DFT results

optB86b-vdW gives KEuGeS4 in P21, #4 a magnetic moment of 0.9 μB per atom.